Computed values

barium strontium technetium oxide BaSrTcO4 (I4mm) by r2SCAN shifted to the HSE06 gap → ordinary index no at 589 nm (E ⊥ c) 2.45, refractive index at 589 nm for light polarized along c 2.20
rubidium thallium indium chloride Rb2TlInCl6 (P2_1/c) by r2SCAN+rVV10 → stiffness coefficient c11 20.5 GPa, stiffness coefficient c12 20.6 GPa, stiffness coefficient c13 14.2 GPa, stiffness coefficient c22 35.8 GPa, stiffness coefficient c23 15.3 GPa, stiffness coefficient c33 39.0 GPa
titanium cobalt germanide Ti6CoGe2 (P-62m) by r2SCAN meta-GGA → rigidity modulus 73.9 GPa, modulus of elasticity in tension 188 GPa, Poisson ratio 0.27, mass per unit volume 5.80 g/cm^3, bulk modulus 137 GPa, elastic anisotropy (universal index) 0.73
Cd(SO2)2(AsF6)2 (Fdd2) by r2SCAN meta-GGA → average Bader volume of Cd 14.1 Å³, average Bader volume of As 5.0 Å³, average Bader volume of S 13.5 Å³, average Bader volume of O 16.0 Å³, average Bader volume of F 14.2 Å³
ordered Ba0.5Sr0.5Te (P4/mmm) by r2SCAN+rVV10 → shortest Ba–Te bond length 3.43 Å, shortest Sr–Te bond length 3.43 Å
Sr3Cu4Ga2 (C2/m) by r2SCAN meta-GGA → plasma frequency 3.40 eV, Fermi velocity vF (rms) 4.71 ×10⁵ m/s, bulk resistivity × electron mean free path 22.7 ×10⁻¹⁶ Ω m², minimum plasma frequency 1.80 eV, ħω_p (max) 4.61 eV, product of resistivity and electron mean free path along the most favourable axis 14.6 ×10⁻¹⁶ Ω m²
barium indium technetium oxide Ba2InTcO6 (Fm-3m) by r2SCAN meta-GGA → cell volume per atom 13.9 A^3/atom
β-Ti6Sn5 by r2SCAN meta-GGA → average net Bader charge per Ti atom 0.96 e, average net Bader charge per Sn atom -1.15 e
PmBiO2Br2 (P4mm) by r2SCAN+rVV10 → shortest Bi–O bond length 2.31 Å, shortest Pm–O bond length 2.33 Å, shortest Pm–Br bond length 3.15 Å, shortest Bi–Br bond length 3.24 Å
intermetallic Ni5Pd4Pt (P4/mmm) by r2SCAN meta-GGA → magnetic moment 0.61 μB/atom
rubidium lanthanum cerium sulfide Rb3La2CeS6 (C2/m) by r2SCAN+rVV10 → effective electron mass along c* 0.91 m_e, electron effective mass along the a axis 1.1 m_e, electron m* (∥ b) 1.1 m_e
barite-type barium beryllium fluoride by r2SCAN meta-GGA → ΔE(VB1–VB2) 0.00 eV
francium chromium sulfide FrCr5S8 (C2/m) by r2SCAN meta-GGA → convex hull distance ΔE_hull 0.0 meV per atom, mass per unit volume 4.50 g/cm^3, ΔHf (incl. SOC) -1.137 eV atom⁻¹
C7H9N3S (P2_1/c) by r2SCAN+SOC → SOC-induced valence-band spin splitting 0.00 meV, valence-band spin-splitting strength αv 0.00 eV Å, conduction-electron spin splitting 0.00 meV, spin-splitting coefficient α for conduction electrons 0.00 eV Å
intermetallic La3Zn3Ga8 (C2/m) by r2SCAN meta-GGA → width of the energy range where the principal components of Re ε differ in sign 0.00 eV, interband ε2 averaged over 800–2500 nm 47
neodymium chromium boride NdCr2B6 (Immm) by r2SCAN meta-GGA → K0 203 GPa